Calculated properties

| crystal | system | method | remark | result |
|---|---|---|---|---|
| the gas-phase reaction Mg(tBu)2 → MgH(tBu) + Me2C=CH2 | - | PBE0-D3(BJ) | not checked against measurements | single-step barrier height in enthalpy at 298 K 126.2 kJ mol⁻¹; entropy change from reactants to transition state at 298 K and 1 bar, one step 14 J/(mol K) |
| HfO2/SiO2 on Si(110) | model's 21 O atoms bonded to two Si in the amorphous SiO2 on the channel's upper face in a stack | PBEsol on HSE06 geometries | atoms' shifts narrowly missed their lab check; one small model of the interface | mean ΔE$_B$(O 1s) (initial state, relative to mean E$_B$ inside amorphous SiO$_2$ on the channel top surface) -0.01 eV; lowest initial-state O 1s chemical shift referenced to the average binding energy in the interior of the amorphous SiO$_2$ on the upper channel surface -0.43 eV; O 1s initial-state CLS, maximum (ref. mean line inside a-SiO$_2$ on top channel face) 0.44 eV |
| atomic Br adlayer on Si-terminated Mo$_3$Si(110) | 1.35 nm² surface supercell | rev-vdW-DF2 | not checked against measurements; the surface itself rearranges; lies above a mixture of thinner and denser layers in rev-vdW-DF2 | E$_f$ per adsorbate at 9.6 nm⁻² (average, referenced to Br$_2$(g)) -1.32 eV |
| monoclinic HfO$_2$ | chromium incorporated on the hafnium sublattice ($\mathrm{Cr_{Hf}}$), spin state with total moment 2 μB for defect charge 0 and 3 μB for defect charge -1 | HSE06 | such energies were too low in their lab check | classical (Franck-Condon) emission energy for radiative electron capture at charge 0 2.97 eV; vertical defect-to-conduction-band transition energy, initial charge -1 5.27 eV |
| a-In–Ga–Zn–O with cation ratio In:Ga:Zn = 1:1:2 | O atom (bonded to 1 In and 2 Zn; 3.68 Å from the defect) at an O vacancy (charge +2; the missing O was bonded to 1 Ga and 2 Zn; nearest metals Zn at 2.4 Å, Zn at 2.5 Å, Ga at 3.0 Å, Zn at 3.6 Å and Zn at 3.6 Å) | LAK on r2SCAN geometries | such values missed their lab check; a learned potential made the glass | NQCC C_Q for ¹⁷O 2.41 MHz |
| bare Mo(110) | surface Mo atom (bonded to 10 Mo, and to O of the adsorbate; 0.1 Å above the adsorbate-free surface's top heavy atom; one of 2 alike) beside intact adsorbed MeCHO, coverage 0.89 per nm² | PBEsol ΔSCF on r2SCAN+rVV10 geometries | - | Fermi-referenced Mo 3d5/2 XPS binding energy calibrated to a single measured peak 227.85 eV; binding energy offset of the molybdenum 3d5/2 photoemission peak from the substrate's own peak -0.05 eV |
| single Cu adatom on bare α-quartz SiO2(0001), closed by siloxane bridges | - | transition-state theory on rev-vdW-DF2 | the same calculation in r2SCAN+rVV10 missed its lab check on barriers; the search for paths was incomplete; the prefactor is assumed, and may be tenfold off; only a scale, as the barrier is under 3 kT | hopping rate per path in the easiest direction at 25 °C 2.3e+12 s⁻¹; hopping rate per path in the easiest direction at 100 °C 3.5e+12 s⁻¹; hopping rate per path in the easiest direction at 250 °C 6.1e+12 s⁻¹; hopping rate per path in the easiest direction at 400 °C 9e+12 s⁻¹ |
| Ir(CH$_3$C(O)CC(CH$_3$)O)(acac)* → Ir(acac)* + CH$_3$C(O)CC(CH$_3$)O* on the Ir(111) surface | acac: acetylacetonate | optB88-vdW//rev-vdW-DF2 | the same calculation in rev-vdW-DF2 missed its lab check | activation energy (E$_a$) relative to the adsorbed reactant state 0.89 eV |
| Al$_2$O$_3$/Al$_{0.25}$Ga$_{0.75}$N(0001) interface with a nearby oxygen vacancy | 1.1 Å from the N-face Al$_{0.25}$Ga$_{0.75}$N (000$\bar{1}$) interface (interface 2) into the amorphous Al$_2$O$_3$ | HSE06 | one site in one model; a metastable level; a nearby site is lower; a lower state of another sort isn't counted; the defect moves or rebonds away from this site; a lower structure may be missing; this method missed its lab check | defect transition level (+2/+1) above E$_V$ of Al$_{0.25}$Ga$_{0.75}$N 1.93 eV |
| unimolecular gas-phase decomposition of Mo(OAc)$_2$ to Mo(OAc) + OAc | - | r2SCAN-D4//ωB97X-D3(BJ) | not checked against measurements | D_0 5.10 eV |
| thermal ALD of Al3Sc on Al/Sc-terminated Al3Sc(111) from Sc(N(CH3)2)3, then AlI3, then H2 | doses: 10 Pa for 2 s then 100 Pa for 10 s then 100 Pa for 10 s, with 5 s purges | a mean-field microkinetic model on r2SCAN+rVV10//rev-vdW-DF2 (worse than guessing on published processes) | this model missed its lab check; growth from the precursor alone may be false; the model has no sink for the precursor's carbon, so any that stays limits growth; saturation is unsure, as dense layers rebuild the surface; no growth of Al3Sc, with solid ScN favoured; that may be false, as this functional puts deposition too far uphill; not yet steady | net Al gain per ALD cycle at a substrate temperature of 100 °C 0.00 atoms/nm²; net Sc gain per ALD cycle at a substrate temperature of 100 °C 0.0073 atoms/nm² |
| amorphous InGaZnO4 (cooled at 3 K/ps) | O atom (bonded to 1 In and 2 Ga; 2.56 Å from the defect) at interstitial H (charge -1; as H on metal; nearest metals In at 1.8 Å, Ga at 1.9 Å, Ga at 2.5 Å, Ga at 2.8 Å and In at 3.8 Å) | r²SCAN | such values missed their lab check; a learned potential made the glass; usually not the lowest form at this charge; includes a lasting rearrangement of the glass | NQCC C_Q for ¹⁷O 6.12 MHz; asymmetry parameter η of the electric field gradient tensor 0.54 |